crystal & symmetry & case & theory & quadrupolar coupling constant CQ of ¹¹⁵In [MHz] & Voronoi spin population of the atom [electrons] \\
\hline
InGaZnO4 & P2/m & Os on Ga's site, Ga and Zn ordered in rows, charge +3, spin 1, about Cs symmetry, nucleus: In with 6 O at 2.14 to 2.39 Å, 3.72 Å from the atom with the most spin & PBEsol on HSE06 geometries & 228 & 0.006 \\